{"formula": "Mo3GeSi5", "sg": "#42", "xc": "PBEsol", "bulk modulus [GPa]": 213}
{"formula": "tetragonal perovskite lead(II) titanate", "xc": "r2SCAN", "density [g/cm³]": 7.60, "energy above competing phases [meV/atom]": -28, "cohesive energy [eV/atom]": 5.73, "observed": "density = 7.9 g/cm³ (single crystal)"}
{"formula": "AlSb(BO3)2", "sg": "#148", "case": "(0001) face", "xc": "r2SCAN+rVV10", "surface energy [J/m2]": 0.65}
{"formula": "ZnBeTe2", "sg": "I-42d", "case": "(110) surface", "xc": "r2SCAN+rVV10", "ionization potential [eV]": 5.47}
{"formula": "Nd2SmGa5O12", "sg": "I41/acd", "xc": "r2SCAN", "change of the mean refractive index with pressure [10⁻³ per GPa]": -0.84, "largest stress-optic coefficient [per TPa]": 3.15, "largest acousto-optic figure of merit for longitudinal sound [10⁻¹⁵ s³/kg]": 0.39, "largest Brillouin figure n⁷p²/ρv [10⁻⁹ m² s/kg]": 1.8}
{"formula": "Ag3Au3Ge10P12", "sg": "#160", "case": "(10-10) face", "xc": "r2SCAN+rVV10", "remark": "may be polar", "surface energy [J/m2]": 1.03}
{"formula": "LiPtAl2", "sg": "#225", "xc": "r2SCAN", "density [g/cm³]": 7.69, "energy above competing phases [meV/atom]": -12, "cohesive energy [eV/atom]": 4.50, "states at Fermi level [per eV per atom]": 0.23}
{"formula": "K3(O2)Br", "sg": "#123", "xc": "r2SCAN+rVV10", "density [g/cm³]": 2.46, "energy above competing phases [meV/atom]": 50, "cohesive energy [eV/atom]": 3.09}
{"formula": "phosphorus(III) fluoride (PF3)", "sg": "#62", "case": "(103) face", "xc": "r2SCAN+rVV10", "surface energy [J/m2]": 0.08}
{"formula": "Mn2Fe3Ni3", "sg": "P4/mmm", "xc": "r2SCAN", "shear modulus [GPa]": 55, "Young's modulus [GPa]": 149}
{"formula": "Mg3InGaSn3Sb8", "sg": "#81", "xc": "r2SCAN", "volume [Å³/atom]": 34.0}
{"formula": "Na2CaSi4", "sg": "#166", "xc": "r2SCAN+rVV10", "formation energy [eV/atom]": -0.18}
{"formula": "magnesium silicon nitride (MgSiN2)", "sg": "#26", "xc": "r2SCAN, of the electrons alone, at long wavelengths", "birefringence": 0.053, "refractive index": 2.029}
{"formula": "TiSn5O12", "sg": "#113", "xc": "G0W0 from r2SCAN, with spin-orbit coupling where it matters, at 300 K", "density-of-states mass of the electrons by G0W0 [mₑ]": 0.29}
{"formula": "VO2Cl", "sg": "Pnma", "xc": "HSE06", "calculated least direct gap [eV]": 3.48}
{"formula": "Li5Ni4AlTi2O12", "sg": "#5", "xc": "harmonic phonons (r2SCAN, with PBEsol+U's Born charges)", "lowest optical phonon at Γ (negative if imaginary) by r2SCAN [cm⁻¹]": 136, "highest phonon at Γ without the LO shift by r2SCAN [cm⁻¹]": 723, "lowest phonon among the waves that double the cell (negative if imaginary) by r2SCAN [cm⁻¹]": 70, "most imaginary phonon (negative, or 0 if there is none) by r2SCAN [cm⁻¹]": 0, "top of the phonon spectrum by r2SCAN [cm⁻¹]": 729, "mean phonon frequency by r2SCAN [cm⁻¹]": 379}
{"formula": "Zn3Ge2Te5", "sg": "#160", "xc": "r2SCAN", "calculated Kane energy of the transition across the least direct gap [eV]": 3.63}
{"formula": "Te3O8", "sg": "C2", "xc": "HSE06", "magnetic moment [μB/atom]": 0.00}
{"formula": "Ho3Zr2Al4", "sg": "#193", "xc": "PBEsol", "remark": "4f moments left out", "magnetic moment [μB/atom]": 0.00}
{"formula": "ReTc2Si", "sg": "#123", "xc": "r2SCAN", "volume [Å³/atom]": 13.6}
{"formula": "ZrTi2GeN", "sg": "#63", "case": "spin-orbit: if heavy", "xc": "r2SCAN", "phonon-limited resistivity at 300 K along the best direction in r2SCAN, with any correction for spin-orbit coupling [μΩ cm]": 14.29, "ratio of the highest to the lowest resistivity by direction in r2SCAN, with any correction for spin-orbit coupling": 4.51, "phonon-limited resistivity at 77 K by Ziman's formula in r2SCAN, with any correction for spin-orbit coupling [μΩ cm]": 2.61, "rise of the phonon-limited resistivity with temperature at 300 K in r2SCAN, with any correction for spin-orbit coupling [% per K]": 0.405, "Drude lifetime of the electrons at 300 K in r2SCAN, with any correction for spin-orbit coupling [fs]": 15.9, "plasma energy in r2SCAN, with any correction for spin-orbit coupling [eV]": 3.31}
{"formula": "Ca2Pt3O8", "sg": "#166", "case": "temperature: 300", "xc": "HSE06", "lattice thermal conductivity along c at 300 K by the Boltzmann equation in HSE06 [W/(m K)]": 16.27}
{"formula": "Ru2HfSi", "sg": "#225", "case": "(100) face", "xc": "r2SCAN", "surface energy [J/m2]": 2.70}
{"formula": "Co5Si9P", "sg": "#2", "xc": "r2SCAN", "bulk modulus [GPa]": 197}